Simulation summary

diamond cubic Si (space group Fd-3m), interstitial Re, charge -1, spin 1, about Td symmetry, nucleus: Re with 10 Si at 2.46 to 2.71 Å, part of the defect and with the most spin; DD-PBE0 on HSE06 geometries (remark: sensitive to the k-mesh); integrated spin magnetization in the atom's Voronoi volume: 0.445 electrons